{"formula": "tetragonal Ca2 O2 Sn1", "sg": "P4/nmm", "case": "(001) face", "xc": "the study of a molecule's splitting in DFT (r²SCAN, on a path from the gas that only a learned potential relaxed)", "remark": "on the CaO side of (001)", "barrier to splitting gaseous H2O in r2SCAN [eV]": 0.00}
{"formula": "hexagonal iron monostannide", "xc": "the RPA on formation and cohesion (on r²SCAN's orbitals)", "remark": "from white Sn", "formation energy by the RPA [eV per atom]": -0.05}
{"formula": "rhombohedral Bi6 O14 Ti1", "sg": "R32", "xc": "r²SCAN", "formation energy [eV/atom]": -1.34}
{"formula": "rhombohedral As2 Be2 Ca3 S2", "sg": "R-3m", "xc": "r²SCAN+rVV10", "formation energy [eV/atom]": -1.52}